[WC] LiHgSnSb2 (space group P-4m2): density of states N(E) averaged over approximately E_F ± 0.2 eV = 0.273 states/eV per atom, stiffness matrix element C11 = 40.35 GPa, stiffness matrix element C12 = 64.72 GPa, stiffness matrix element C13 = 29.35 GPa, stiffness matrix element C33 = 37.50 GPa, stiffness matrix element C44 = 14.22 GPa
[RPBE] TiVO4 (space group Cmmm): density of states N(E) averaged over approximately E_F ± 0.2 eV = 0.525 states/eV per atom, spin polarization ratio near the Fermi energy = 100 %, highest spin magnetic moment among all atomic sites = 0.979 μB
[PBE] L12 scandium trialuminide (space group Pm-3m), (001)-plane biaxial strain: +1.5%: density of states N(E) averaged over approximately E_F ± 0.2 eV = 0.347 states/eV per atom, average Fermi velocity = 6.865 10⁵ m/s, strain energy per atom = 4.334 meV/atom, mean biaxial stress (tension positive) = 2.714 GPa
[optB88-vdW] ordered W0.5Mo0.5 (space group Cmm2): density of states N(E) averaged over approximately E_F ± 0.2 eV = 0.539 states/eV per atom